Simulation summary

When SrCaSc$_4$O$_8$ [F$\bar{4}$3m, #216] (+1.5% biaxial strain in the (110) plane) is calculated with GGA-PBEsol, the min. optical phonon freq. at Γ (imag. as negative) is 148.3 cm^-1. When ordered In0.5Al0.5GaSe3 [Cm] is calculated with GGA-PBEsol, the min. optical phonon freq. at Γ (imag. as negative) is 46.92 cm^-1. We ran HSE on FePt$_2$Ni [P4/mmm, #123] (+1% biaxial strain in the (001) plane) and found that its min. optical phonon freq. at Γ (imag. as negative) is 104.0 cm^-1. When VS [Pnma] is calculated with HSE, the min. optical phonon freq. at Γ (imag. as negative) is 174.6 cm^-1. We ran rVV10 on CuAlCOCl4 [P-1] (-0.5% uniaxial strain along [100]) and found that its min. optical phonon freq. at Γ (imag. as negative) is 32.44 cm^-1. When Cs2HgSiSe4 [I-42m] is calculated with HSE, the min. optical phonon freq. at Γ (imag. as negative) is 26.90 cm^-1. We ran r²SCAN on Al$_2$SnSe [I$\bar{4}$2d, #122] (+3% biaxial strain in the (110) plane) and found that its min. optical phonon freq. at Γ (imag. as negative) is 74.75 cm^-1. When Cu$_2$GaPSe$_4$ [I$\bar{4}$2m, #121] (on the lattice of Cu2GaAsSe4) is calculated with PET-OMat-S (machine-learned potential), the min. optical phonon freq. at Γ (imag. as negative) is 46.10 cm^-1. We ran r²SCAN on TaV$_3$ [Fm$\bar{3}$m, #225] and found that its min. optical phonon freq. at Γ (imag. as negative) is 172.1 cm^-1. We ran PET-OMat-S (machine-learned potential) on Nb$_3$W$_5$ [Im$\bar{3}$m, #229] and found that its min. optical phonon freq. at Γ (imag. as negative) is 133.7 cm^-1. When Bi$_2$STeCl$_2$ [P3m1, #156] (+2% uniaxial strain along [0001]) is calculated with HSE06+D3, the min. optical phonon freq. at Γ (imag. as negative) is 13.03 cm^-1. When LuCoH$_6$ [R$\bar{3}$m, #166] (+2.25% biaxial strain in the (0001) plane) is calculated with GGA-PBEsol, the min. optical phonon freq. at Γ (imag. as negative) is 48.57 cm^-1, the relative permittivity ε$_r$ (electronic contribution, averaged over directions) is 9.443, the static refractive index n(0) averaged over directions is 3.073 and the optical anisotropy Δn (n$_e$ − n$_o$) is 0.154. We ran optB88-vdW on HfPt$_3$ [Pm$\bar{3}$m, #221] (on the lattice of VPt3) and found that its min. optical phonon freq. at Γ (imag. as negative) is 133.5 cm^-1. We ran Stillinger-Weber (force field) on Cd$_3$Zn$_2$STe$_4$ [Cm, #8] and found that its min. optical phonon freq. at Γ (imag. as negative) is 57.53 cm^-1. When Ba$_2$NiAgN [P4/mmm, #123] is calculated with SOGGA, the min. optical phonon freq. at Γ (imag. as negative) is 34.33 cm^-1. When Cu2In2Sb [P-3m1] is calculated with GGA-PBEsol, the min. optical phonon freq. at Γ (imag. as negative) is 76.98 cm^-1.